Formula; System; Method; Remark; non-dissociative adsorption energy (negative if bound) [eV]
amorphous SiO₂ surface with an OH density of 4.1 nm⁻²; "bis(ethylcyclopentadienyl)ruthenium adsorbed on a full inhibitor layer of butanoic acid (bound by nPrCOOH + OH* → C4H7O2* + H2O; 3.4 per nm²), less one molecule per cell,, 1.45 nm² supercell"; rev-vdW-DF2//r2SCAN+rVV10; "not checked against measurements; one patch of a glass that a learned potential made; the slab has a lower form"; -0.71